Simulation summary

Within r2SCAN, MgPtAl in F-43m is found to have a mean interband contribution to Im ε between 800 and 2500 nm of 25.0, a mean absorption cross section per unit volume of a small sphere in water at wavelengths from 700 to 1350 nm of 2.9 μm² per μm³ and a mean absorption cross section per unit volume of a small sphere in water at wavelengths from 400 to 700 nm of 26.2 μm² per μm³.

Li2RhIn in F-43m was studied in r2SCAN, where its mean interband contribution to Im ε between 800 and 2500 nm equals 28.8, its mean absorption cross section per unit volume of a small sphere in water at wavelengths from 700 to 1350 nm equals 4.7 μm² per μm³ and its mean absorption cross section per unit volume of a small sphere in water at wavelengths from 400 to 700 nm equals 27.7 μm² per μm³.

PdAl in P213 was studied in r2SCAN, where its mean interband contribution to Im ε between 800 and 2500 nm equals 32.7, its mean absorption cross section per unit volume of a small sphere in water at wavelengths from 700 to 1350 nm equals 5.0 μm² per μm³ and its mean absorption cross section per unit volume of a small sphere in water at wavelengths from 400 to 700 nm equals 16.2 μm² per μm³.

YI in R-3m was studied in r2SCAN+rVV10, where its mean interband contribution to Im ε between 800 and 2500 nm equals 3.1, its mean absorption cross section per unit volume of a small sphere in water at wavelengths from 700 to 1350 nm equals 4.7 μm² per μm³ and its mean absorption cross section per unit volume of a small sphere in water at wavelengths from 400 to 700 nm equals 17.0 μm² per μm³.

Within r2SCAN, MgAg8Sb in P4/m is found to have a mean interband contribution to Im ε between 800 and 2500 nm of 45.4, a mean absorption cross section per unit volume of a small sphere in water at wavelengths from 700 to 1350 nm of 3.1 μm² per μm³ and a mean absorption cross section per unit volume of a small sphere in water at wavelengths from 400 to 700 nm of 21.0 μm² per μm³.

Within r2SCAN, Sn12As2P7 in P3m1 is found to have a mean interband contribution to Im ε between 800 and 2500 nm of 73.9, a mean absorption cross section per unit volume of a small sphere in water at wavelengths from 700 to 1350 nm of 3.2 μm² per μm³ and a mean absorption cross section per unit volume of a small sphere in water at wavelengths from 400 to 700 nm of 8.3 μm² per μm³.

Ta5Mo2 in I4/mmm was studied in r2SCAN, where its mean interband contribution to Im ε between 800 and 2500 nm equals 27.4, its mean absorption cross section per unit volume of a small sphere in water at wavelengths from 700 to 1350 nm equals 5.6 μm² per μm³ and its mean absorption cross section per unit volume of a small sphere in water at wavelengths from 400 to 700 nm equals 13.3 μm² per μm³.

MgIrPt6 in Fm-3m was studied in r2SCAN, where its mean interband contribution to Im ε between 800 and 2500 nm equals 49.9, its mean absorption cross section per unit volume of a small sphere in water at wavelengths from 700 to 1350 nm equals 2.1 μm² per μm³ and its mean absorption cross section per unit volume of a small sphere in water at wavelengths from 400 to 700 nm equals 13.9 μm² per μm³.

Pd2AlGe in Fm-3m was studied in r2SCAN, where its mean interband contribution to Im ε between 800 and 2500 nm equals 27.8, its mean absorption cross section per unit volume of a small sphere in water at wavelengths from 700 to 1350 nm equals 4.8 μm² per μm³ and its mean absorption cross section per unit volume of a small sphere in water at wavelengths from 400 to 700 nm equals 20.5 μm² per μm³.

Within r2SCAN, KBaSb2O6 in Fm-3m is found to have a mean interband contribution to Im ε between 800 and 2500 nm of 0.0, a mean absorption cross section per unit volume of a small sphere in water at wavelengths from 700 to 1350 nm of 52.2 μm² per μm³ and a mean absorption cross section per unit volume of a small sphere in water at wavelengths from 400 to 700 nm of 2.3 μm² per μm³.

Y4CI5 in C2/m was studied in r2SCAN+rVV10, where its mean interband contribution to Im ε between 800 and 2500 nm equals 3.9, its mean absorption cross section per unit volume of a small sphere in water at wavelengths from 700 to 1350 nm equals 7.2 μm² per μm³ and its mean absorption cross section per unit volume of a small sphere in water at wavelengths from 400 to 700 nm equals 11.4 μm² per μm³.

CuGa in P213 was studied in r2SCAN, where its mean interband contribution to Im ε between 800 and 2500 nm equals 101.5, its mean absorption cross section per unit volume of a small sphere in water at wavelengths from 700 to 1350 nm equals 1.8 μm² per μm³ and its mean absorption cross section per unit volume of a small sphere in water at wavelengths from 400 to 700 nm equals 7.6 μm² per μm³.

Ti2TaMo2S2 in I4/mmm was studied in r2SCAN, where its mean interband contribution to Im ε between 800 and 2500 nm equals 22.5, its mean absorption cross section per unit volume of a small sphere in water at wavelengths from 700 to 1350 nm equals 5.5 μm² per μm³ and its mean absorption cross section per unit volume of a small sphere in water at wavelengths from 400 to 700 nm equals 13.4 μm² per μm³.

Within r2SCAN, HfTa15O35 in Pm is found to have a mean interband contribution to Im ε between 800 and 2500 nm of 2.1, a mean absorption cross section per unit volume of a small sphere in water at wavelengths from 700 to 1350 nm of 4.5 μm² per μm³ and a mean absorption cross section per unit volume of a small sphere in water at wavelengths from 400 to 700 nm of 5.4 μm² per μm³.